With r2SCAN-L, we obtain for cobalt silicide (Co3Si) (I4/mmm) a net magnetization of 0.73 Bohr magnetons per atom.
With HSE06, we obtain for a (100)-oriented AsCo2PSr surface (I4mm) (3.8 Å film) (remark: doubtful) a net magnetization of 0.67 Bohr magnetons per atom.
Calculations on a (001) slab of scandium vanadium oxide (ScVO3) (Pnma) (10.0 Å film) with GAM yield a net magnetization of 0.40 Bohr magnetons per atom.
With HSE06, we obtain for the Co-Pd compound Co5Pd3 (P3m1) (remark: doubtful: the run may have ended in a false, metastable or unconverged electronic or spin state) a net magnetization of 1.38 Bohr magnetons per atom.
With vdW-DF2, we obtain for CrWMn2Rh12 (I4/mmm) a net magnetization of 0.44 Bohr magnetons per atom.
Calculations on a (001) film of PdNi (about 9 Å thick ({311} on the underlying cubic axes)) with r2SCAN yield a net magnetization of 0.59 Bohr magnetons per atom.
With AM05, we obtain for the Hf-Ni-Ag compound Hf2NiAg3 (P4mm) a net magnetization of 0.00 Bohr magnetons per atom.
Calculations on barium cobalt oxide (BaCo2O3) (P2/m) with r2SCAN+rVV10 yield a net magnetization of 0.36 Bohr magnetons per atom.
With PBEsol, we obtain for the (10-10) surface of CrPdP (P-62m) (10.9 Å film) a net magnetization of 1.04 Bohr magnetons per atom.
Calculations on HfV (Pm-3m) with WC yield a net magnetization of 1.03 Bohr magnetons per atom.
Calculations on a (010) slab of Fe-Co-Ni compound Fe3CoNi6 (P21/m) (8.0 Å film) with PBEsol yield a net magnetization of 1.38 Bohr magnetons per atom.
Calculations on a slab model of the (010) surface of magnesium lanthanum iridium oxide (MgLa2IrO6) (about 8 Å thick) with optB88-vdW yield a net magnetization of 0.10 Bohr magnetons per atom.
With PBEsol, we obtain for a (11-20) slab of Ni-Pt compound NiPt (P3m1) (8.0 Å film) a net magnetization of 0.55 Bohr magnetons per atom.
With optPBE-vdW, we obtain for rubidium molybdenum tungsten chloride (Rb2MoWCl12) (R-3m) a net magnetization of 0.12 Bohr magnetons per atom.
Calculations on the Cr-Zn compound CrZn4 (I4/m) with HSE12s yield a net magnetization of 0.83 Bohr magnetons per atom.
Calculations on a (101) film of MnFe2Al3 (about 8 Å thick ({310} on the underlying cubic axes), with In for the outermost Al) with optB86b-vdW yield a net magnetization of 0.81 Bohr magnetons per atom.
With PBEsol, we obtain for xenotime-type holmium orthoarsenate a net magnetization of 0.67 Bohr magnetons per atom.
With HSE06, we obtain for TiGa3O6 (R3) a net magnetization of 0.10 Bohr magnetons per atom.
With HSEsol, we obtain for a free-standing 2D crystal of calcium manganese iodide (Ca2MnI6) (P-31m) (2 layers) a net magnetization of 0.56 Bohr magnetons per atom.
Calculations on a (100) slab of Ti-Au compound Ti3Au4 (I4/mmm) (6.7 Å film) with r2SCAN (remark: doubtful) yield a net magnetization of 0.30 Bohr magnetons per atom.
Calculations on a (100) slab of lithium strontium ruthenium oxide (LiSr2RuO6) (I4/m) (5.4 Å film) with r2SCAN yield a net magnetization of 0.10 Bohr magnetons per atom.
Calculations on a (10-11) slab of cobalt germanide (Co5Ge3) (P63/mcm) (5.6 Å film) with PBEsol yield a net magnetization of 0.51 Bohr magnetons per atom.
With r2SCAN, we obtain for a (11-20) slab of Co-Pt-Ni compound CoPt2Ni2 (R3m) (5.3 Å film) a net magnetization of 0.90 Bohr magnetons per atom.
With HSE06, we obtain for the Co-Pd-Ni compound CoPdNi4 (P3m1) a net magnetization of 0.87 Bohr magnetons per atom.
With LDA, we obtain for a (100) slab of U-Pt-In compound U2Pt2In (P42/mnm) (11.1 Å film) (remark: doubtful: the cells may differ in a second way, such as a distortion that only some of them made, so their differences needn't come from the stated change) a net magnetization of 0.65 Bohr magnetons per atom.
Calculations on the (11-20) surface of LaMnSbO6 (P312) (7.7 Å film) with vdW-DF-cx yield a net magnetization of 0.33 Bohr magnetons per atom.
With r2SCAN, we obtain for V2FePt6 (P-62m) (remark: not the ground state) a net magnetization of 0.31 Bohr magnetons per atom.
Calculations on a slab model of the (0001) surface of Cr-Al compound CrAl3 (about 9 Å thick, with In for the outermost Al) with HSE06 yield a net magnetization of 0.85 Bohr magnetons per atom.
With OFR2, we obtain for lanthanum scandium titanium oxide (LaScTi2O6) (R3) a net magnetization of 0.20 Bohr magnetons per atom.
Calculations on the Ti-Ag-Au-Ga compound Ti2Ag3AuGa2 (P4mm) with r2SCAN yield a net magnetization of 0.29 Bohr magnetons per atom.
Calculations on a (010) slab of lanthanum nickel oxide (LaNiO3) (C2/c) (8.2 Å film) with r2SCAN yield a net magnetization of 0.20 Bohr magnetons per atom.
With PBEsol+SOC, we obtain for hafnium chromium phosphide (HfCrP) (Pnma) a net magnetization of 0.30 Bohr magnetons per atom.